Calculated properties

Crystal & Symmetry & Case & Functional & Remark & Result \\
\hline
TiN & Fm-3m & Sc on Ti's site, rich limits set by the pure elements or spontaneous vacancies, ignoring other compounds & RPBE on r2SCAN geometries & not checked against measurements & solution energy (Ti-rich, Sc from bulk Sc) -1.28 eV; solution energy (N-rich, Sc from bulk Sc) -3.04 eV \\
AlTi$_2$C & P6$_3$/mmc, hexagonal & Ir in an interstitial position (Ir$_{i}$) & r²SCAN & not checked against measurements & solution energy (against bulk Ir) -0.44 eV \\
Zr (zirconium) & P6$_3$/mmc, hexagonal & Os substitutional (Os$_{Zr}$) & r²SCAN & not checked against measurements & solution energy (against bulk Os) 0.33 eV \\
W$_2$C (ditungsten carbide) & P$\bar{3}$1m, trigonal & Ir incorporated on the W sublattice (Ir$_{W}$) & r²SCAN & not checked against measurements & solution energy (against bulk Ir and bulk W) 1.12 eV \\